We ran r2SCAN on tetragonal GePd₅Tl [No. 123] and found that its magnetic moment is 0.00 μB per atom.
When Ca2Fe3Sb(PO4)6 [R3] is calculated with r²SCAN+U, the magnetic moment is 0.14 μB per atom.